Simulation summary

Bi5MgPr3 (space group P63/mcm, #193); r2SCAN meta-GGA (remark: 4f moments left out); net magnetization: 0.00 μB per atom
C49 Si2Ti (space group Cmcm, #63); r2SCAN meta-GGA; net magnetization: 0.00 μB per atom
Bi4MnS7 (space group C2/m, #12); DFT (PBE); net magnetization: 0.00 μB per atom
BaLi4S3 (space group I-42m, #121); r2SCANh; net magnetization: 0.00 μB per atom